DFT results

r2SCAN predicts that Ga4AlAs5 [Cm] has a calculated minimum direct band gap of 1.401 eV. Experiment gives Al0.2Ga0.8As (alloy, F-43m) a band gap of 1.7 eV (film, host layers of quantum well solar cell).
HSE06@PBE predicts that the (010) surface of orthorhombic ZnGeN2 [Pna21] (6.5 Å film) has a calculated minimum direct band gap of 2.866 eV. Experimentally, bulk ZnGeN2 (Pna21) has a band gap of 3.3 eV (approximate value).